Calculated properties

## near-interface regular oxygen atom, a-HfO₂ on a-In₂O₃, 1.6 Å into the amorphous In2O3 from interface 2, total charge +1, reaction: O-H → H on another O, sought towards the channel's middle
HISS + transition-state theory with a kT/h prefactor results
remark: one path at one site in one model; the reactants have a lower arrangement; not checked against measurements
log10 of the zero-point-corrected forward rate per second (at 125 °C): 8.2
log10 of the zero-point-corrected forward rate per second (at 400 °C): 10.3

## Si(001) surface covered with Si₄O₅N₂, Si dangling bond (backed by three Si, a centre of the Pb family) near the interface, 0.9 Å into the Si from interface 1, total charge -1, reaction: Si-H + H in a bond of the channel → bare Si + H2
r2SCAN + transition-state theory with a kT/h prefactor results
remark: one path at one site in one model; the bonds that change differ from those named; the same calculation in HSE06 missed its lab check
log10 of the zero-point-corrected forward rate per second (at 125 °C): 6.0
log10 of the zero-point-corrected forward rate per second (at 400 °C): 9.1

## regular Si-O bond near the interface of HfO2/SiO2 on Si0.75Ge0.25(001) strained to Si, 0.5 Å into the amorphous SiO2 from interface 1, the upper (001) face of Si0.75Ge0.25 against SiO2, total charge 0, reaction: Si-O + HF → Si-F + H-O
r2SCAN + transition-state theory with a kT/h prefactor results
remark: one path at one site in one model; not checked against measurements
log10 of the zero-point-corrected forward rate per second (at 125 °C): 1.7
log10 of the zero-point-corrected forward rate per second (at 400 °C): 6.5
log10 of the zero-point-corrected reverse rate per second (at 125 °C): 4.0
log10 of the zero-point-corrected reverse rate per second (at 400 °C): 7.9

## trivalent silicon defect bonded to three oxygen atoms near the SiO₂/Si(001) interface in model 3, 3.6 Å into the amorphous SiO2 from interface 2, total charge 0, reaction: Si• + HF → Si-F + H
r2SCAN+rVV10 + transition-state theory with a kT/h prefactor results
remark: one path at one site in one model; the released atom ends up bonded, not free; not checked against measurements
log10 of the zero-point-corrected forward rate per second (at 125 °C): 2.4
log10 of the zero-point-corrected forward rate per second (at 400 °C): 6.9

## O-vacancy defect near the interface of an amorphous SiO₂ film on amorphous InGaZnO₄ (model #2), 1.8 Å into the amorphous SiO2 from interface 2, total charge +2, reaction: H in the O vacancy + H on a nearby anion → the vacancy + H2
HISS + transition-state theory with a kT/h prefactor results
remark: one path at one site in one model; not checked against measurements
log10 of the zero-point-corrected forward rate per second (at 125 °C): -7.7
log10 of the zero-point-corrected forward rate per second (at 400 °C): 1.0
log10 of the zero-point-corrected reverse rate per second (at 125 °C): -2.0
log10 of the zero-point-corrected reverse rate per second (at 400 °C): 4.3

## an O vacancy near the interface of Hf0.5Zr0.5O2/SiO2 on Si(001), 0.1 Å into the amorphous Hf0.5Zr0.5O2 from interface 2, the first interface of SiO2 with Hf0.5Zr0.5O2, total charge 0, reaction: the O vacancy + H2 → 2 H on its cations
HISS + transition-state theory with a kT/h prefactor results
remark: one path at one site in one model; an end point may not be fully relaxed; not checked against measurements
log10 of the zero-point-corrected forward rate per second (at 125 °C): 10.3
log10 of the zero-point-corrected forward rate per second (at 400 °C): 11.6
log10 of the zero-point-corrected reverse rate per second (at 125 °C): -15.1
log10 of the zero-point-corrected reverse rate per second (at 400 °C): -3.4

## regular Si-O bond near the interface of SiO2 on GaN(1-100), 1.3 Å into the amorphous SiO2 from interface 1, total charge 0, reaction: Si-O + H2 → Si-H + H-O
HSE06 + transition-state theory with a kT/h prefactor results
remark: one path at one site in one model; not checked against measurements
log10 of the zero-point-corrected forward rate per second (at 125 °C): -24.3
log10 of the zero-point-corrected forward rate per second (at 400 °C): -8.9
log10 of the zero-point-corrected reverse rate per second (at 125 °C): -3.4
log10 of the zero-point-corrected reverse rate per second (at 400 °C): 3.5

## regular Si-O bond near the interface of nitrided SiO2 on 4H-SiC(11-20), 0.7 Å into the amorphous SiO2 from interface 1, total charge 0, reaction: Si-O + HF → Si-F + H-O
HSE06 + transition-state theory with a kT/h prefactor results
remark: one path at one site in one model; an end point may not be fully relaxed; not checked against measurements
log10 of the zero-point-corrected forward rate per second (at 125 °C): -0.3
log10 of the zero-point-corrected forward rate per second (at 400 °C): 5.3

## non-defect In-O bond near the interface of a-InGaZn₄O₇ covered by a-Al₂O₃, 2.0 Å into the amorphous InGaZn4O7 from interface 2, total charge 0, reaction: among the atoms of In-O + HF, a step that breaks In-O, Zn-F, Zn-O, Zn-O, O-H and Al-O and forms In-F, Zn-O, Zn-O, Zn-F, O-Al, Al-O and O-H
HISS + transition-state theory with a kT/h prefactor results
remark: one path at one site in one model; a more direct path may be much lower; not checked against measurements
log10 of the zero-point-corrected forward rate per second (at 125 °C): 5.3
log10 of the zero-point-corrected forward rate per second (at 400 °C): 8.6
log10 of the zero-point-corrected reverse rate per second (at 125 °C): -4.7
log10 of the zero-point-corrected reverse rate per second (at 400 °C): 2.7

## near-interface regular oxygen atom, a-HfO₂ on a-InGaZn₄O₇, 1.0 Å into the amorphous HfO2 from interface 1, total charge +1, reaction: O-H → H on another O, sought towards the channel's middle
HSE06 + transition-state theory with a kT/h prefactor results
remark: one path at one site in one model; not checked against measurements
log10 of the zero-point-corrected forward rate per second (at 125 °C): 10.9
log10 of the zero-point-corrected forward rate per second (at 400 °C): 12.0
log10 of the zero-point-corrected reverse rate per second (at 125 °C): 9.9
log10 of the zero-point-corrected reverse rate per second (at 400 °C): 11.4

## dangling bond on an N atom bonded to two Si and one Ga, near Si₃N₄/polar-Al₀.₂₅Ga₀.₇₅N interfaces, 1.1 Å into the amorphous Si3N4 from interface 1, the metal face, (0001), of Al0.25Ga0.75N against Si3N4, total charge 0, reaction: N• + H2 → N-H + H
HISS + transition-state theory with a kT/h prefactor results
remark: one path at one site in one model; the released atom ends up bonded, not free; not checked against measurements
log10 of the zero-point-corrected forward rate per second (at 125 °C): 11.0
log10 of the zero-point-corrected forward rate per second (at 400 °C): 12.0
log10 of the zero-point-corrected reverse rate per second (at 125 °C): -12.6
log10 of the zero-point-corrected reverse rate per second (at 400 °C): -2.0

## ordinary bond between two Si atoms near the boundary between SiO₂ and Si₀.₇₅Ge₀.₂₅(001) epitaxially strained to Si, 1.6 Å into the Si0.75Ge0.25 from interface 1, total charge 0, reaction: Si-Si + HF → Si-F + H-Si
r2SCAN+rVV10 + transition-state theory with a kT/h prefactor results
remark: one path at one site in one model; not checked against measurements
log10 of the zero-point-corrected forward rate per second (at 125 °C): -9.9
log10 of the zero-point-corrected forward rate per second (at 400 °C): -0.4

## Ge dangling bond with three Ge back-bonds in the near-interface region of Ge(001) covered by GeO₂, model 2, 2.3 Å into the Ge from interface 1, total charge 0, reaction: Ge• + H2 → Ge-H + H
r2SCAN+rVV10 + transition-state theory with a kT/h prefactor results
remark: one path at one site in one model; the released atom ends up bonded, not free; not checked against measurements
log10 of the zero-point-corrected forward rate per second (at 125 °C): 0.3
log10 of the zero-point-corrected forward rate per second (at 400 °C): 5.7

## near-interface regular oxygen atom, a-Al₂O₃ on a-InGa₃Zn₂O₈, 1.6 Å into the amorphous InGa3Zn2O8 from interface 2, total charge +1, reaction: O-H → H on another O, sought towards the channel's middle
r2SCAN + transition-state theory with a kT/h prefactor results
remark: one path at one site in one model; not checked against measurements
log10 of the zero-point-corrected forward rate per second (at 125 °C): 7.3
log10 of the zero-point-corrected forward rate per second (at 400 °C): 9.8

## Si₂Ge≡Ge• centre near the SiO₂/relaxed Si₀.₂₅Ge₀.₇₅(001) interface, 1.4 Å into the Si0.25Ge0.75 from interface 1, total charge 0, reaction: Ge• + H2O → Ge-OH + H
LC-ωPBE + transition-state theory with a kT/h prefactor results
remark: one path at one site in one model; the released atom ends up bonded, not free; not checked against measurements
log10 of the zero-point-corrected forward rate per second (at 125 °C): -5.3
log10 of the zero-point-corrected forward rate per second (at 400 °C): 2.4
log10 of the zero-point-corrected reverse rate per second (at 125 °C): -0.3
log10 of the zero-point-corrected reverse rate per second (at 400 °C): 5.3

## non-defect Si-O bond near the interface of a-SiO₂ covered by a-HfO₂, 1.3 Å into the amorphous SiO2 from interface 1, total charge 0, reaction: Si-O + H2O → Si-OH + H-O
HSE06 + transition-state theory with a kT/h prefactor results
remark: one path at one site in one model; not checked against measurements
log10 of the zero-point-corrected forward rate per second (at 125 °C): -34.8
log10 of the zero-point-corrected forward rate per second (at 400 °C): -15.1
log10 of the zero-point-corrected reverse rate per second (at 125 °C): 0.6
log10 of the zero-point-corrected reverse rate per second (at 400 °C): 5.9